compound & symmetry & case & theory & remark & result & experiment \\
\hline
AgCu$_4$Al$_3$ & Pmma & - & DFT (PBEsol) & - & electronic density of states near the Fermi level (within about 0.4 eV) 0.241 states/eV per atom & - \\
NaRhSe$_2$ & R3m & point defect Cl$_{\mathrm{Se}}$ (site 1 of 2), 12.5% Cl substitution & DFT (r2SCAN) & doubtful & c 20.08 Å; average of the 3 shortest interatomic distances from the doping site 2.769 Å & - \\
Y$_2$Cu$_4$AlGe$_3$ & C222 & point defect Sn$_{\mathrm{Ge}}$ (5-fold site), site fraction 1/9 & DFT (r2SCAN) & - & electronic density of states near the Fermi level (within about 0.4 eV) 0.303 states/eV per atom & - \\
Ba$_4$SSe$_3$(11$\bar{2}$0) slab & R$\bar{3}$m & film thickness 6.9 Å & DFT (LDA) & - & VBM depth below vacuum 3.36 eV & - \\
chalcopyrite ZnSnP$_2$ & - & point defect Zr$_{\mathrm{Sn}}$, site fraction 1/8 & PET-OMat-S (machine-learned potential) & - & substitution energy -0.86 eV & - \\
V3WAl2C2 & P3m1 & - & HSE12 & - & electronic density of states near the Fermi level (within about 0.4 eV) 0.387 states/eV per atom & - \\
InAs & - & point defect Zr$_{\mathrm{In}}$, site fraction 1/27 & r²SCAN+D3(BJ)-ATM & - & computed largest eigenvalue gap in the neighborhood of the Fermi level 0.311 eV; computed highest occupied to lowest unoccupied eigenvalue gap 0.000 eV & undoped InAs (cubic, F-43m): band gap = 0.36 eV (300 K) \\
Au$_4$Ag & I4/m & point defect Zn$_{\mathrm{Ag}}$, 25% Zn substitution & DFT (r2SCAN) & - & electronic density of states near the Fermi level (within about 0.4 eV) 0.275 states/eV per atom & - \\
Al & P4132 & - & hybrid DFT (HSE06) & - & electronic density of states near the Fermi level (within about 0.4 eV) 0.344 states/eV per atom & - \\
padmaite (PdBiSe) & - & point defect H$_{\mathrm{i}}$[0], cell size N$_{atoms}$ = 24 & DFT (r2SCAN) & - & maximum displacement of a host atom from its unrelaxed position 0.127 Å & - \\
K$_2$NbCl$_2$Br$_4$ & C2/m & - & SCAN+rVV10 & - & electronic density of states near the Fermi level (within about 0.2 eV) 1.030 states/eV per atom & - \\
Ti3NbC2N2 & R3m & P substituting for C (next to 6 Ti), 1 in 8 & hybrid DFT (HSE06) & - & substitution energy 1.59 eV & - \\
CaNi$_8$ & I4/mmm & point defect O$_{\mathrm{i}}$[0], cell size N$_{atoms}$ = 27 & DFT (r2SCAN) & - & maximum displacement of a host atom from its unrelaxed position 0.291 Å & - \\
L12 Pt$_3$In & - & point defect Nb$_{\mathrm{In}}$, site fraction 1/8 & rMS-RPBEl & doubtful & substitution energy -2.21 eV & - \\
Cu2CdGeS3Te & Cm & (010) surface, 11.9 Å film & hybrid DFT (HSE06) & - & VBM depth below vacuum 6.15 eV & - \\
ScCo4Sn2Ge4 & I-42m & (001) surface, 12.4 Å film & PET-OMat-S (machine-learned potential) & - & E$_{surf}$ 1.17 J m-2 & - \\
Sc$_3$IrGa$_5$(10$\bar{1}$0) slab & P$\bar{6}$2m & film thickness 22.8 Å & DFT (PBEsol) & - & electronic density of states near the Fermi level (within about 0.2 eV) 0.520 states/eV per atom & - \\
wurtzite ZnS & P63mc & Zr substituting for Zn, 1 in 18 & revM11 & - & total spin moment m$_s$ of the cell 2 μB; maximum local spin moment 1.234 μB & - \\
AgAu3Al4S2Te6 & P1 & - & hybrid DFT (HSE06) & doubtful: it includes the strain energy of another functional's geometry & formation energy from the elements -0.48 eV/atom & - \\
full-Heusler TiPd$_2$Sn & - & - & TM & - & electronic density of states near the Fermi level (within about 0.2 eV) 0.608 states/eV per atom; average v$_F$ 3.416 10⁵ m/s & - \\
rhombohedral Sb & - & point defect Cu$_{\mathrm{Sb}}$, site fraction 1/32 & DFT (PBEsol) & - & unit-cell parameter a 4.262 Å; c 11.06 Å; average of the 6 shortest interatomic distances from the doping site 2.826 Å; relative change in volume per atom -2.602 % & - \\
Pd8Zn2Se & P4/mmm & Br substituting for Se, 1 in 4 & hybrid DFT (HSE06) & - & substitution energy 1.90 eV & - \\
RbHgF$_2$Br(010) slab & P2$_1$/m & film thickness 7.3 Å & DFT (r2SCAN) & - & EA 3.50 eV & - \\
Co3NiCu3 & Imm2 & (010) surface, 8.7 Å film & DFT (PBEsol) & - & E$_{surf}$ 2.40 J m-2 & - \\
Ti3Pt3Ge2Si & Imm2 & (100) surface, 6.2 Å film & hybrid DFT (HSE06) & doubtful: it includes the strain energy of another functional's geometry & E$_{surf}$ 2.27 J m-2 & - \\
K$_3$MoO$_3$F$_3$ & R3 & point defect S$_{\mathrm{O}}$, site fraction 1/12 & GAM & - & computed largest eigenvalue gap in the neighborhood of the Fermi level 2.686 eV; computed highest occupied to lowest unoccupied eigenvalue gap 2.686 eV & - \\
Co$_3$Pt$_2$Pd$_2$Ni & P$\bar{4}$m2 & point defect In$_{\mathrm{Pd}}$, site fraction 1/8 & PET-OMat-S (machine-learned potential) & - & substitution energy -0.03 eV & - \\
CoCuSn$_6$(10$\bar{1}$0) slab & R$\bar{3}$ & film thickness 5.3 Å & DFT (PBEsol) & - & mean NN distance 2.603 Å; film thickness measured between the outermost atomic centers 4.432 Å; min. internuclear distance 2.475 Å & - \\
Mg$_2$Al$_2$S$_2$Se$_3$ & - & point defect V$_{\mathrm{Se}}$[0] (3-fold site) in a sheet, relative to the pure elements, supercell of 36 atoms & GAM & doubtful: it includes the strain energy of another functional's geometry & formation energy 3.53 eV & - \\
CdZn2S2Te & P3m1 & (11-20) surface, 6.1 Å film & HISS & - & computed minimum vertical band gap 2.963 eV & - \\
Rb$_2$GeCl$_4$Br$_2$ & I4/mmm & point defect Te$_{\mathrm{Cl}}$, site fraction 1/16 & DFT (r2SCAN) & - & unit-cell parameter a 7.306 Å; c 10.15 Å; mean distance between the dopant and the closest atom 2.611 Å; relative change in volume per atom 2.281 % & - \\
Ti$_3$NiGe$_2$Si$_2$ & Pm & point defect Mn$_{\mathrm{Ni}}$, site fraction 1/4 & DFT (r2SCAN) & - & unit-cell parameter a 4.939 Å; unit cell dimension b 3.670 Å; c 6.910 Å; average of the 6 shortest interatomic distances from the doping site 2.567 Å; relative change in volume per atom -0.098 % & - \\